Simulation summary

Within hybrid DFT (HSE06), the Be_Ga-Ti_Ga associate in monoclinic Ga₂O₃ (lowest-energy structure taken separately for each charge) (remark: the supercell may bias an open shell's anisotropy; not checked against measurements) is found to have a dΔE_f/dε for (001) in-plane biaxial strain (positive in tension), q = +1, εF = 0 at the VBM of 128 meV/% and a dE^f/dε under [100] uniaxial tension, charge state +1, EF = EV of 37 meV/%.